DFT results

otherwise hydrogen-terminated Si(110) surface, reaction SiH3Cl(g) → SiH2Cl* + H* (dissociative adsorption) at two top atoms that surface each other across a trough (bare Si and bare Si), 1.25 nm² cell by transition-state theory on HSE06-D3(BJ)//r2SCAN+rVV10 (remark: r2SCAN+rVV10 missed its lab check on barriers) => log₁₀ of the first-order rate constant for reaction from the adsorbed state, in s⁻¹, at 800 °C 11.4, log₁₀ of the first-order rate constant for reaction from the adsorbed state, in s⁻¹, at 1000 °C 11.5
β-Si₃N₄ (0001) surface with NH₂ and NH densities of 6.0 and 6.0 nm⁻², respectively, reaction N-H* + CoCp2 → N-Co(C5H5)* + CpH (first ligand exchange), 1.50 nm² cell by transition-state theory on HSE06-D3(BJ)//r2SCAN+rVV10 (remark: r2SCAN+rVV10 missed its lab check on barriers; a spin crossing wasn't calculated; its electronic state is in doubt) => log₁₀ of the first-order rate constant for reaction from the adsorbed state, in s⁻¹, at 100 °C -13.8, log₁₀ of the first-order rate constant for reaction from the adsorbed state, in s⁻¹, at 200 °C -8.3, log₁₀ of the first-order rate constant for reaction from the adsorbed state, in s⁻¹, at 300 °C -4.7, log₁₀ of the first-order rate constant for reaction from the adsorbed state, in s⁻¹, at 400 °C -2.2